First-principles data

| Formula | System | Theory | Remark | Energy barrier measured from the isolated adsorbed reactants [eV] |
|---|---|---|---|---|
| step in which adsorbed HfNI$_{3}$ and adsorbed H react to give adsorbed HfNI$_{2}$ and adsorbed HI on Hf/N-terminated HfN(100) | - | r2SCAN+rVV10//rev-vdW-DF2 | the same calculation in rev-vdW-DF2 missed its lab check; freeing the products takes more than this barrier; a much lower path may exist; the path's real top is probably higher; only an estimate, as no saddle converged; a reactant or product has no intact minimum | 2.78 |
| reaction Mo(C6H6)(CO)3* + O* → Mo(CO)3* + cyclo[CH(O)CHCHCHCHCH]* on Mo(110) precovered with 9.1 O per nm² | 1.75 nm² of surface per periodic cell | optB88-vdW//rev-vdW-DF2 | the same calculation in rev-vdW-DF2 missed its lab check on clean surfaces' barriers; the path's real top is probably higher; only an estimate, as no saddle converged | 4.30 |
| step in which adsorbed RhH(PF$_{3}$)$_{2}$ and adsorbed H react to give adsorbed Rh(PF$_{3}$)$_{2}$ and adsorbed H$_{2}$ on Al/Rh-terminated RhAl(110) | - | optB88-vdW//rev-vdW-DF2 | the same calculation in rev-vdW-DF2 missed its lab check; only an estimate, as no saddle converged | 0.31 |
| MoCl$_{4}$ + SiCl$_{3}$ → MoCl$_{3}$ + SiCl$_{4}$ reaction with all species adsorbed on Si-terminated Mo$_{5}$Si$_{3}$(110) | - | r2SCAN+rVV10//rev-vdW-DF2 | the same calculation in rev-vdW-DF2 missed its lab check; a bond is so stretched that an adsorbate may be little more than its pieces; close to its periodic image, so may depend on the cell's size; the barrier may be far too high, as the path may not begin at the reactant's lowest pose; the path's real top is probably higher; only an estimate, as no saddle converged | 2.07 |
| the reaction Ru(Me-amd)2(CO)2* + O* → Ru(Me-amd)2(CO)* + CO2* on Ru(0001) precovered with 5.0 O per nm² | 1.59 nm² cell, Me-amd: N,N'-dimethylacetamidinate | rev-vdW-DF2 | this method missed its lab check on clean surfaces' barriers; the barrier may be far too high, as the path may not begin at the reactant's lowest pose; a lower path, on which other bonds change too, may exist; the barrier may be too low, as DFT didn't follow the whole path; DFT didn't follow the whole path | 2.70 |
| the reaction RhCl(CO)2* + B* → Rh(CO)2* + BCl* on Rh(211) precovered with 10.3 B per nm² | 1.07 nm² cell | optB88-vdW//rev-vdW-DF2 | the same calculation in rev-vdW-DF2 missed its lab check on clean surfaces' barriers; it may split as it lands; the surface itself rearranges | 0.91 |
| reaction Ni(iPr-amd)2* + H* → Ni(iPr-amd)* + HiPr-amd* on Ni/Si-terminated NiSi(111) | HiPr-amd: N,N'-diisopropylacetamidine, iPr-amd: N,N'-diisopropylacetamidinate | r2SCAN+rVV10//rev-vdW-DF2 | the same calculation in rev-vdW-DF2 missed its lab check; the surface itself rearranges | 1.28 |
| reaction Al(CH3CH(CH2)CH3)3Cl* + NiCl* → Al(CH3CH(CH2)CH3)2Cl* + Ni(CH3CH(CH2)CH3)Cl* on Al-terminated NiAl(100) | - | optB88-vdW//rev-vdW-DF2 | the same calculation in rev-vdW-DF2 missed its lab check | 0.79 |